With r²SCAN, we obtain for Fe₆Nb₇(101̄1) (R3̄m) (thickness t = 8.4 Å) a net magnetic moment of 1.11 μB per atom.
Calculations on AlCo₄Ni₃ (P4/mmm) with SOGGA yield a net magnetic moment of 0.96 μB per atom.
Calculations on a sheet of Hf2ZrV2Se10 (C2/m) (2 layers) with HSE06+D3(BJ) yield a net magnetic moment of 0.17 μB per atom.
Calculations on Cs₂F₄V(001) (I4/mmm) (thickness t = 7.3 Å) with r2SCAN+D3(BJ)-ATM (remark: not the ground state) yield a net magnetic moment of 0.43 μB per atom.
Calculations on a 2D sheet of CuO₄S (P2₁/m) (1L nanosheet) with HISS (remark: not the ground state) yield a net magnetic moment of 0.17 μB per atom.
Calculations on a (0001)-oriented film of CoPd (~8 Å thick ({111} of the parent cubic lattice), outermost Pd replaced by Pt) with GGA-PBEsol yield a net magnetic moment of 1.00 μB per atom.
With LDA+U, we obtain for FeKMo₂O₈ (P3̄m1) a net magnetic moment of 0.42 μB per atom.
With r²SCAN, we obtain for the (001) surface of CrAg8 (I4/mmm) (6.1 Å film) a net magnetic moment of 0.52 μB per atom.